DFT results

At the DFT (r2SCAN) level, Ti2Nb2VB6 [Cmmm] shows an interband imaginary permittivity ε″ at 0.5 eV of 53, an interband imaginary permittivity ε″ at 0.75 eV of 49, an interband imaginary permittivity ε″ at 1 eV of 36, an interband imaginary permittivity ε″ at 1.25 eV of 32, an interband imaginary permittivity ε″ at 1.5 eV of 32 and an interband imaginary permittivity ε″ at 2 eV of 23.
According to DFT (r2SCAN), ScPtAl2 [Cmcm, #63] has an interband imaginary permittivity ε″ at 3 eV of 12 and an interband imaginary permittivity ε″ at 5 eV of 10.
According to DFT (r2SCAN), RhTeS2 [R-3m, #166] has an interband imaginary permittivity ε″ at 3 eV of 12 and an interband imaginary permittivity ε″ at 5 eV of 7.9.
At the DFT (r2SCAN) level, Y2RuIr [P4/mmm, #123] shows an interband imaginary permittivity ε″ at 3 eV of 8.8 and an interband imaginary permittivity ε″ at 5 eV of 10.